DFT results

Hf2BN [Cmcm, #63] by r2SCAN+rVV10 => mass density 13.01 g/cm^3, energy relative to competing phases 62 meV atom⁻¹, cohesive energy 7.52 eV atom⁻¹, DOS(EF) 0.24 per eV per atom
ScMn2Al5 [I4/mmm, #139] by r2SCAN => mass density 3.89 g/cm^3, energy relative to competing phases 15 meV atom⁻¹, cohesive energy 3.95 eV atom⁻¹, DOS(EF) 0.35 per eV per atom
Hf2InC MAX phase [P63/mmc] by r2SCAN => mass density 11.42 g/cm^3, energy relative to competing phases -36 meV atom⁻¹, cohesive energy 6.50 eV atom⁻¹, DOS(EF) 0.23 per eV per atom [measured: density = 11.57 g/cm³ (theoretical density from lattice parameters)]
Pa2AuAl3 [P63/mmc, #194] by r2SCAN => mass density 10.53 g/cm^3, energy relative to competing phases -46 meV atom⁻¹, cohesive energy 4.94 eV atom⁻¹, DOS(EF) 0.70 per eV per atom
CdIn2GeN4 [I-42m] by r2SCAN => mass density 6.83 g/cm^3, energy relative to competing phases 13 meV atom⁻¹, cohesive energy 3.70 eV atom⁻¹
InOsO4 [P2/c, #13] by r2SCAN => mass density 8.65 g/cm^3, cohesive energy 5.03 eV atom⁻¹
Ge5TeSe4 [C2/m, #12], NM calculation by r2SCAN+rVV10 => mass density 5.39 g/cm^3, cohesive energy 3.56 eV atom⁻¹
2H-YCuO2 [P63/mmc, #194] by r2SCAN => mass density 5.00 g/cm^3, energy relative to competing phases 20 meV atom⁻¹, cohesive energy 6.02 eV atom⁻¹
SrSe2O5 [P-1, #2] by r2SCAN => mass density 4.21 g/cm^3, energy relative to competing phases -20 meV atom⁻¹, cohesive energy 4.21 eV atom⁻¹
Zr3PtN [Cmcm, #63] by r2SCAN => mass density 9.36 g/cm^3, energy relative to competing phases -24 meV atom⁻¹, cohesive energy 6.87 eV atom⁻¹, DOS(EF) 0.48 per eV per atom
BiAl15As16S48 [Cm, #8] by optB86b-vdW => mass density 3.20 g/cm^3, energy relative to competing phases 51 meV atom⁻¹
SnIr2O6 [P-31m, #162] by r2SCAN+rVV10 => mass density 9.97 g/cm^3, energy relative to competing phases 194 meV atom⁻¹, cohesive energy 5.09 eV atom⁻¹
NaInSb [C2/m, #12] by r2SCAN => mass density 4.50 g/cm^3, energy relative to competing phases 1 meV atom⁻¹, cohesive energy 2.42 eV atom⁻¹
GdNi7O12 [Im-3, #204] by r2SCAN+U => mass density 6.75 g/cm^3, energy relative to competing phases 64 meV atom⁻¹, DOS(EF) 0.16 per eV per atom
YRuB2 [Pnma, #62] by r2SCAN => mass density 7.06 g/cm^3, cohesive energy 6.35 eV atom⁻¹, DOS(EF) 0.635 per eV per atom
Y3Te4 [C2/m, #12] by r2SCAN+rVV10 => mass density 5.68 g/cm^3, energy relative to competing phases -8 meV atom⁻¹, cohesive energy 4.97 eV atom⁻¹, DOS(EF) 0.31 per eV per atom
Sn7WO16 [R-3, #148] by r2SCANh => mass density 8.06 g/cm^3, energy relative to competing phases 148 meV atom⁻¹
Sc2Nb3Si3 [P63/mcm, #193] by r2SCAN => mass density 5.54 g/cm^3, cohesive energy 5.73 eV atom⁻¹, DOS(EF) 0.889 per eV per atom
Ti2WPd [Fm-3m, #225] by PBEsol => mass density 10.59 g/cm^3, energy relative to competing phases 63 meV atom⁻¹, DOS(EF) 0.38 per eV per atom
Ag3PTe4 [Pmn21, #31] by r2SCAN+rVV10 => mass density 6.05 g/cm^3, energy relative to competing phases 83 meV atom⁻¹, cohesive energy 2.85 eV atom⁻¹
orthorhombic perovskite BiInO3 [Pna21, #33] by r2SCAN => mass density 8.73 g/cm^3, energy relative to competing phases 29 meV atom⁻¹, cohesive energy 4.18 eV atom⁻¹
NaGa3Ge [I4mm, #107] by r2SCAN+rVV10 => mass density 5.07 g/cm^3, cohesive energy 3.00 eV atom⁻¹, DOS(EF) 0.164 per eV per atom
Ga15IrSe40 [P1, #1] by r2SCAN+rVV10 => mass density 5.10 g/cm^3, energy relative to competing phases 55 meV atom⁻¹, cohesive energy 3.31 eV atom⁻¹
MnNi4Zn3 [P4/mmm, #123] by r2SCAN => mass density 8.61 g/cm^3, energy relative to competing phases 17 meV atom⁻¹, cohesive energy 3.53 eV atom⁻¹, DOS(EF) 0.34 per eV per atom